monoclinic Ca2Ir2InSn3 [No. 8]; r2SCAN; cell length a: 10.79 Å; b lattice parameter: 4.363 Å; unit-cell parameter c: 7.572 Å; density ρ: 8.717 g/cm3; mean NN distance: 2.798 Å; conventional-cell β: 90.32 °
tetragonal CaHfIr [No. 129], point defect Nb_Hf, 1 in 8; r2SCAN; DOS within ~0.4 eV of E_F: 0.852 states/eV per atom
rhombohedral silver indium diselenide [No. 166], point defect W_In, 1 in 7; r2SCAN; calculated electronic gap between occupied and empty levels: 0.000 eV
Ca2Rh2SnSiN2 [P21/m]; PBEsol; DOS within ~0.4 eV of E_F: 0.247 states/eV per atom; highest zone-center phonon frequency of the computed cell: 895.8 cm^-1
orthorhombic NaH3O2 [No. 61], free-standing 2D crystal, 1 layer; MS1; IP: 5.81 eV
Sr3SiO5 [I4/mcm], La substituting for Sr (10-fold site), 1 in 12; SCAN (remark: doubtful: it includes the strain energy of another functional's geometry); energy of substitution: 1.66 eV
SrPbSe2 [P4/mmm], (110) surface, 9.2 Å film; HISS+SOC; EA: 3.92 eV
tetragonal Ru4CoAu4 [No. 139]; MACE-MPA-0 (machine-learned potential); E_form: 0.35 eV/atom
tetragonal Y2AgZn3Ga4 [No. 115], point defect In_Zn (4-fold site), 1 in 12; r2SCAN+D3(BJ); energy of substitution: -0.01 eV
tetragonal Cs4CrTe4(110) slab [No. 121], 21.2 Å film; HSE06 (remark: doubtful: the step to a band edge, which was taken from another method's bands, may not hold here); EA: 2.90 eV
Ti5NbAl2C4 [P3m1], neutral Ti-on-Al antisite (next to 6 Al, 3 Nb and 3 Ti), 48-atom cell; r2SCAN+D3(BJ); DOS within ~0.4 eV of E_F: 0.367 states/eV per atom
tetragonal SrCoRuGe2(100) slab [No. 119], 4.1 Å film; HSE06; vacuum work function: 3.66 eV
SrAuO2 [C2/m], neutral O vacancy (5-fold site), 24-atom cell; GW (G0W0 from r2SCAN); calculated width of the largest electronic gap close to E_F: 2.807 eV; calculated electronic gap between occupied and empty levels: 2.807 eV
tetragonal Pd4NiPt4 [No. 139]; HISS; net spin moment: 0.57 μB per atom
Nb4Co3Ir [Pm]; r2SCAN; mean Co–neighbor distance (11 nearest neighbors): 2.688 Å; mean Ir–neighbor distance (11 nearest neighbors): 2.725 Å
orthorhombic In5NAs4 [No. 44], point defect Hg_In (next to 2 N), 1 in 15; PBEsol (remark: doubtful: it relaxed to a cell whose proportions differ from the given one's by over 8%); DOS within ~0.4 eV of E_F: 0.262 states/eV per atom
rhombohedral BaSrPtZn [No. 160], point defect Mg_Sr, 1 in 7; r2SCAN; DOS within ~0.4 eV of E_F: 0.677 states/eV per atom
tetragonal YPdZnGe2 [No. 119], point defect Al_Ge, 1 in 10; BEEF-vdW; DOS within ~0.4 eV of E_F: 0.251 states/eV per atom
RbLiGeF6 [P312], (11-20) surface, 7.8 Å film; r2SCAN+D3(BJ); IP: 7.21 eV
NaLiZnTe2 [P3m1], (11-20) surface, 6.6 Å film; r2SCAN+SOC; IP: 5.10 eV
monoclinic BaH4O2I2 [No. 15]; r2SCAN; calculated width of the largest electronic gap close to E_F: 4.457 eV; calculated electronic gap between occupied and empty levels: 4.457 eV
monoclinic InGa4NAs4(010) slab [No. 8], 7.8 Å film; HISS+SOC; IP: 5.71 eV
AgPbBr3 [Pm], neutral Pb vacancy, 35-atom cell; r2SCAN; highest spin magnetic moment among all atomic sites: 0.157 μB
RhNiSi2 [P4mm]; PBEsol+DMFT; largest paramagnetic-state d-shell local moment at long times: 0.032 μB; instantaneous d-shell moment (maximum over sites): 1.137 μB